Calculated properties

According to PET-MAD-S 1.6 (machine-learned potential), Ca<sub>2</sub>Au<sub>2</sub>AsP (space group P3m1, trigonal) (applied [0001]–[11-20] shear of +1.8%) (remark: doubtful; without LO-TO splitting) has a maximum zone-center phonon frequency (no LO-TO splitting) of 217 cm-1. According to r2SCAN, CoPtSi (space group F-43m, cubic) has a N(E) within ~0.2 eV of E<sub>F</sub> of 0.441 states/eV per atom, an average Fermi velocity of 6.605 10⁵ m/s, a G<sub>VRH</sub> of 83.01 GPa, a VRH-averaged elastic modulus E of 221.3 GPa, an elastic constant C<sub>11</sub> of 384.0 GPa and an elastic constant C<sub>12</sub> of 139.8 GPa. At the PBEsol level, Ca<sub>5</sub>MgS<sub>6</sub> (space group C2/m, monoclinic) shows a hole conductivity effective mass (directional harmonic mean) of 0.479 mₑ, a G<sub>VRH</sub> of 42.09 GPa, a VRH-averaged elastic modulus E of 103.4 GPa, a Hill-averaged Poisson ratio of 0.229 and a longitudinal sound velocity v<sub>l</sub> (polycrystalline) of 6.683 km s⁻¹. According to LDA, L12 ZrPt3 (space group Pm-3m) (-1.5% biaxial strain in the (001) plane) (remark: without LO-TO splitting) has a maximum zone-center phonon frequency (no LO-TO splitting) of 202 cm-1.